Calculated properties

Compound, Space group, Case, Theory, Remark, Result
Nb2MoAl3N6, P3m1, "neutral N vacancy (next to 1 Mo and 3 Nb), 48-atom cell", OFR2, "doubtful: the cells may differ in a second way, such as a distortion that only some of them made, so their differences needn't come from the stated change", density of states within about 0.4 eV of the Fermi level 0.328 states/eV per atom
B2 WMo, Pm-3m, -, PBEsol+SOC, -, density of states within about 0.4 eV of the Fermi level 0.536 states/eV per atom
(001)-oriented V2MoO6 surface, P4_2/mnm, 4.1 Å film, HSEsol, -, density of states within about 0.2 eV of the Fermi level 0.310 states/eV per atom
YPd8Ga4, C2/m, -, TASK, -, density of states within about 0.4 eV of the Fermi level 0.359 states/eV per atom
Pt9ZnSn2, P4/mmm, "neutral Pt vacancy (site 3 of 4), 24-atom cell, from the pure elements", DFT-PBEsol, -, defect formation energy 1.14 eV
(001)-oriented YNiGe2 surface, Cmcm, 8.3 Å film, HSE03, doubtful: it includes the strain energy of another functional's geometry, surface energy 1.09 J/m²
Mg2ScWO6, R3, "calcium substitutional on magnesium (site 2 of 2), 1 in 8", PET-OMAD-S (machine-learned potential), -, substitution energy -0.61 eV
Cs3GaAs2, C2/c, -, DFT (r2SCAN), -, mean distance from Ga to its 2 nearest neighbours 2.238 Å
YWN3, C2/m, "(010) surface, 3.6 Å film", DFT-PBEsol, -, computed smallest direct gap 0.835 eV
Sr4Si3GeF4, Pm, -, PET-MAD-S 1.6+D3(BJ) (machine-learned potential), -, volume 19.9 Å³ per atom
β-gallium(III) selenide, -, "indium substitutional on gallium (site 2 of 2), 1 in 12", hybrid DFT (HSE06), doubtful: it includes the strain energy of another functional's geometry, substitution energy 0.19 eV
ruthenium, R-3m, "neutral interstitial hydrogen atom, 36-atom cell", SOGGA, -, density of states within about 0.4 eV of the Fermi level 0.862 states/eV per atom
(0001)-oriented titanium digermanide surface, P6_222, 11.3 Å film, PET-MAD-S 1.6 (machine-learned potential), -, surface energy 1.48 J/m²
(001)-oriented Sn2HgBi2 surface, P-1, 23.0 Å film, DFT-PBEsol, -, work function 4.11 eV
Zr2WTi2C5, R3m, "neutral carbon vacancy defect (next to 3 Ti and 3 Zr), 40-atom cell", r²SCAN+SOC, -, density of states within about 0.4 eV of the Fermi level 0.289 states/eV per atom
CsRbTe3, Cc, "Sb substituting for Te (5-fold site), 1 in 18", DFT (r2SCAN), doubtful: it includes the strain energy of another functional's geometry, substitution energy 0.43 eV